Computed values

At the HSE06-D3(BJ)//r²SCAN+rVV10 level, the etch step CH3Cl(g) → CH3 (on 1 Si) + Cl (on 1 Si) (CH3Cl breaking its C-Cl bond) on bare Si(100), with buckled dimers (p(2×2)) (1.18 nm² cell) (remark: not checked against measurements) shows an adsorption energy before reaction (negative if bound) of -0.70 eV and a reaction energy from the separated reactants to the product of -3.22 eV.
According to HSE06-D3(BJ)//r²SCAN+rVV10 with a ωB97M-V cluster correction, the etch step (*O)3SiBr + H2O(g) → (*O)2SiBr(OH) + *OH (H2O breaking the Si-O back bond) on low-cristobalite SiO2(101) carrying 4.9 single silanol (≡Si–OH) sites per nm² (1.63 nm² surface cell) (remark: not checked against measurements) has a reactant adsorption energy (negative if bound) of -0.60 eV and a reaction energy from separated reactants to product of 1.07 eV.
At the HSE06-D3(BJ)//r²SCAN+rVV10 with a CCSD(T) cluster correction level, the reaction BH3(g) → BH2* + H* (dissociative adsorption) at two bonded surface atoms (bare Ge and bare Ge) on H-terminated Si(110) except at the reaction site (1.25 nm² surface cell) (remark: not checked against measurements) shows an adsorption energy before reaction (negative if bound) of -1.15 eV and a reaction energy relative to the separated reactants of -1.52 eV.